Q: What does HSE06 ΔSCF on r2SCAN+rVV10 geometries give for a C atom (in a molecule with no bond to the surface; bonded to 3 H and C; one of 4 alike) of intact adsorbed Hf(NEtMe)4 on a-SiO2 (4.1 Si-CH3/nm²) (surface coverage 0.69 nm⁻²) (remark: not checked against measurements; one small patch, and a learned potential made the glass)?
A: The core-level C 1s binding-energy shift (relative to C bonded to 3 H and C in gaseous Hf(NEtMe)4) is -0.80 eV.

Q: What does r2SCAN ΔSCF on r2SCAN+rVV10 geometries give for a C atom (in C2H3O2; bonded to 2 O and C) of reacted acetic acid (split into C2H3O2 (on Al) and H (on O)) on bare α-Al2O3 (0001) substrate (surface coverage 0.73 nm⁻²) (remark: not checked against measurements; other products may be lower; less sure, as electrons probably drifted into a level that the hole pulls down)?
A: The core-level C 1s binding-energy shift (relative to C bonded to 2 O and C in gaseous AcOH) is -1.24 eV and the final-state (screening) part of the C 1s shift (relative to C bonded to 2 O and C in gaseous AcOH) is -1.41 eV.

Task: estimate the RPBE ΔSCF on r2SCAN+rVV10 geometries result for a C atom (in C7H5O2Ru; bonded to H, 2 C and Ru; one of 5 alike) of reacted RuCpEt(CO)2 (split into C7H5O2Ru (on Ru) and C2H5 (on Ru)) on Ru(0001) with one hcp-bound O atom per four top-layer Ru atoms (2×2 periodicity) (surface coverage 0.99 nm⁻²) (remark: not checked against measurements; other products may be lower).
Answer: core-level C 1s binding-energy shift (relative to C bonded to H, 2 C and Ru in gaseous RuCpEt(CO)2, after adding the adsorbate-free surface's work function) -0.99 eV

Q: What does r2SCAN ΔSCF on r2SCAN+rVV10 geometries give for a C atom (in CH3AlCl; bonded to 3 H and Al) of the adsorbed product of the step N-H* + AlMe2Cl → N-AlMeCl* + CH4 on AlN(10-10) with coadsorbed NH2 and H, one on each first-layer Al and N atom, respectively (surface coverage 1.08 nm⁻²) (remark: not checked against measurements; the product may have lower forms)?
A: The core-level C 1s binding-energy shift (relative to C bonded to 3 H and Al in gaseous AlMe2Cl) is -2.04 eV, the initial-state part of the C 1s shift (relative to C bonded to 3 H and Al in gaseous AlMe2Cl) is -0.79 eV and the final-state (screening) part of the C 1s shift (relative to C bonded to 3 H and Al in gaseous AlMe2Cl) is -1.25 eV.

Q: What does HSE06 ΔSCF on r2SCAN geometries give for C_O–F_O in monoclinic hafnium dioxide in P2_1/c (charge -1, on the O site with 4 Hf at 2.14 to 2.25 Å and the O site with 3 Hf at 2.04 to 2.14 Å, atom: C with 4 Hf at 2.11 to 2.14 Å, 1 F at 2.60 Å and 2 O at 2.68 to 2.73 Å, part of the defect) (remark: such values missed their lab check)?
A: The core-level C 1s binding-energy shift (relative to interstitial C at charge +4) is -12.19 eV.

Q: What does PBEsol ΔSCF on r2SCAN geometries give for C_As–C_As in CuAu-I ordered GaInAs2 in P-4m2 (In and Ga in alternate (001) planes (the real alloy is mostly random), charge +2, atom: C with 1 C at 1.26 Å and 1 Ga at 2.09 Å, part of the defect) (remark: such values missed their lab check; one k-point can split like atoms by about 0.3 eV)?
A: The core-level C 1s binding-energy shift (relative to C on As's site at charge -1) is 1.38 eV.

Q: What does PBEsol ΔSCF on r2SCAN+rVV10 geometries give for a C atom (in CH3N; bonded to 3 H and N) of the adsorbed product of the step NMe2* → NMe* + CH3* (earlier: NMe2 is adsorbed alone) on bare Ir(111) (coverage 0.98 per nm²) (remark: not checked against measurements; the product may have lower forms)?
A: The core-level C 1s binding-energy shift (relative to C bonded to 3 H and N in gaseous HNMe2, after adding the adsorbate-free surface's work function) is -0.78 eV.

Task: estimate the PBEsol ΔSCF on r2SCAN+rVV10 geometries result for a C atom (bonded to 3 H and C; C-C 1.53 Å; 0.6 Å above the adsorbate-free surface's top heavy atom) of intact adsorbed GaEt3 on bare, unpassivated amorphous InGaZnO4 (surface coverage 0.86 nm⁻²) (remark: not checked against measurements; one small patch, and a learned potential made the glass; partly dissociated, with a bond stretched by over 18%; at best metastable, as a reacted form is lower).
Answer: core-level C 1s binding-energy shift (relative to C bonded to 3 H and C in gaseous GaEt3) -0.42 eV

Q: What does PBEsol ΔSCF on r2SCAN+rVV10 geometries give for a C atom (bonded to N and 2 C; C-N 1.35 Å, C-C 1.41 to 1.43 Å) of intact adsorbed benzotriazole on bare RuAl(110) (coverage 1.00 per nm²) (remark: not checked against measurements)?
A: The core-level C 1s binding-energy shift (relative to C bonded to N and 2 C in gaseous benzotriazole, 1.36, 1.39 and 1.41 Å from its heavy neighbours, after adding the adsorbate-free surface's work function) is -1.54 eV.

Task: estimate the RPBE ΔSCF on r2SCAN+rVV10 geometries result for a C atom (bonded to 3 H and C; one of 2 alike) of intact adsorbed 3-hexyne on bare (100) face of TiN (surface coverage 0.86 nm⁻²) (remark: not checked against measurements; a bond of the surface opens; the hole is probably overscreened in this small cell).
Answer: core-level C 1s binding-energy shift (relative to C bonded to 3 H and C in gaseous hexyne, after adding the adsorbate-free surface's work function) -2.25 eV

Task: estimate the PBEsol ΔSCF on r2SCAN+rVV10 geometries result for a C atom (in CH3; bonded to 3 H, and to 3 Mo of the surface) of reacted AlMe2(OiPr) (split into C4H10AlO (on Mo and O) and CH3 (on Mo)) on half-monolayer (2×1) phase of O in triply coordinated sites on Mo(110) (surface coverage 0.89 nm⁻²) (remark: not checked against measurements; other products may be lower).
Answer: core-level C 1s binding-energy shift (relative to C bonded to 3 H and Al in gaseous AlMe2(OiPr), after adding the adsorbate-free surface's work function) -0.60 eV

Task: estimate the r2SCAN ΔSCF on r2SCAN+rVV10 geometries result for a C atom (bonded to 3 H and C; one of 2 alike) of intact adsorbed acetylacetone (enol) on bare monoclinic-phase ZrO2 (-111) substrate (surface coverage 0.75 nm⁻²) (remark: not checked against measurements; at best metastable, as a reacted form is lower).
Answer: core-level C 1s binding-energy shift (relative to C bonded to 3 H and C in gaseous Hacac, 1.50 Å from its heavy neighbour) -1.05 eV, initial-state part of the C 1s shift (relative to C bonded to 3 H and C in gaseous Hacac, 1.50 Å from its heavy neighbour) 0.06 eV and final-state (screening) part of the C 1s shift (relative to C bonded to 3 H and C in gaseous Hacac, 1.50 Å from its heavy neighbour) -1.11 eV

Q: What does HSE06 ΔSCF give for a C atom (bonded to 1 C at 1.38 Å and 2 Si at 1.84 to 1.87 Å; bonded to the added C; 3.3 Å into the 4H-SiC from the interface at the C face (000-1) of 4H-SiC) at interstitial C (charge 0; 2.4 Å into the 4H-SiC from the interface at the C face (000-1) of 4H-SiC) in a stack of SiO2 on the polar faces of 4H-SiC (remark: atoms' shifts narrowly missed their lab check; one small model of the interface)?
A: The core-level C 1s binding-energy shift (relative to the same atom without the defect) is 0.35 eV.

Task: estimate the r2SCAN ΔSCF on r2SCAN+rVV10 geometries result for a C atom (in C6H18HfN3; bonded to 3 H and N; one of 6 alike) of the adsorbed product of the step Hf(NMe2)4 → Hf(NMe2)3* + NMe2* on bare (110) surface of rutile TiO2 (surface coverage 0.87 nm⁻²) (remark: not checked against measurements; the product may have lower forms).
Answer: core-level C 1s binding-energy shift (relative to C bonded to 3 H and N in gaseous Hf(NMe2)4) -0.11 eV, initial-state part of the C 1s shift (relative to C bonded to 3 H and N in gaseous Hf(NMe2)4) 1.28 eV and final-state (screening) part of the C 1s shift (relative to C bonded to 3 H and N in gaseous Hf(NMe2)4) -1.39 eV

Q: What does PBEsol ΔSCF on r2SCAN+rVV10 geometries give for a C atom (in C7H7O; bonded to 2 H, O and C) of reacted benzaldehyde (turned into C7H7O (with H from the slab, on Si)) on H–Si(100)(2×1) with one Si–H bond per dimer atom (surface coverage 0.85 nm⁻²) (remark: not checked against measurements; other products may be lower)?
A: The core-level C 1s binding-energy shift (relative to C bonded to H, O and C in gaseous benzaldehyde) is -2.05 eV.

Q: What does PBEsol ΔSCF on r2SCAN+rVV10 geometries give for a C atom (bonded to H and 2 C, and to Si of the surface) of intact adsorbed Pt(MeCp)Me3 on clean (010) face of orthorhombic NiSi (Pnma, shortest axis b) (surface coverage 0.89 nm⁻²) (remark: not checked against measurements; the thin slab distorts; the surface is metastable, as it has a lower form; partly dissociated, with a bond stretched by over 18%; at best metastable, as a reacted form is lower)?
A: The core-level C 1s binding-energy shift (relative to C bonded to H, 2 C and Pt in gaseous Pt(MeCp)Me3, 1.41, 1.43 and 2.33 Å from its heavy neighbours, after adding the adsorbate-free surface's work function) is -1.05 eV.